DFT results

| Formula | Space group | Case | Functional | Remark | Surface energy [J/m²] |
|---|---|---|---|---|---|
| ErTiSi | P4/nmm | (100) surface, 4.0 Å film | r²SCAN | doubtful | 1.16 |
| ZnGa4As4S | R3m, rhombohedral | (11-20) face, 6.0 Å film | MACE-MPA-0 (machine-learned potential) | - | 0.55 |
| Ba2ScO4 | I4/mmm, tetragonal | (100) face, 4.1 Å film | HSE06 | doubtful: it includes the strain energy of another functional's geometry | 0.66 |
| Ir2PdSi2 | P4/mbm, tetragonal | (100) face, 7.0 Å film | mBEEF | doubtful: it includes the strain energy of another functional's geometry | 2.17 |
| CaIrGa3 | I4mm | (100) surface, 8.4 Å film | LDA | doubtful: it includes the strain energy of another functional's geometry | 1.12 |
| InGeBr3 | R-3 | (10-10) surface, 8.4 Å film | optB88-vdW | doubtful: it includes the strain energy of another functional's geometry | 0.19 |
| NbSi | P213, cubic | (001) face, 5.0 Å film | WC | doubtful: it includes the strain energy of another functional's geometry | 2.06 |
| InGaTe | P3m1 | (11-20) surface, 8.3 Å film | LDA | doubtful: it includes the strain energy of another functional's geometry | 0.47 |
| VO | P4/nmm, tetragonal | (100) face, 9.8 Å film | LDA | doubtful: it includes the strain energy of another functional's geometry | 1.24 |
| MgPb2SSe2 | P3m1, trigonal | (11-20) face, 4.1 Å film | PBEsol | - | 0.26 |
| HCoO2 | R-3m | (10-10) surface, 4.9 Å film | PBEsol | - | 2.40 |
| NbTi2SiC4 | P3m1, trigonal | (11-20) face, 8.1 Å film | rMS-RPBEl | doubtful: it includes the strain energy of another functional's geometry | 1.76 |
| CaPtP | P-6m2, hexagonal | (11-20) face, 10.0 Å film | HSE06 | doubtful: it includes the strain energy of another functional's geometry | 1.18 |
| V2GaC MAX phase | - | (11-20) face, 7.3 Å film | PET-OMat-S (machine-learned potential) | - | 2.63 |
| VNi | P4/nmm, tetragonal | (100) face, 8.8 Å film | WC | doubtful: it includes the strain energy of another functional's geometry | 3.17 |
| IrIn5 | I4/mcm, tetragonal | (100) face, 7.1 Å film | r²SCAN | - | 0.65 |